Calculated properties

With MACE-MPA-0+D3(BJ) (machine-learned potential), we obtain for Si2ZrTiO8 in Cmm2 a volume of 10 Å³ per atom.